formula  symmetry  case  method  remark  c-axis electron-phonon resistivity at 300 K [μΩ cm]
Zr2Ta3CN4  P3m1, No. 156  on the lattice of Ta3Nb2CN4  DFT-PBEsol  doubtful  203.2
SnTi4C2Se  P-6m2, No. 187  on the lattice of Zr4SnC2Se  DFT-PBEsol  doubtful  184.4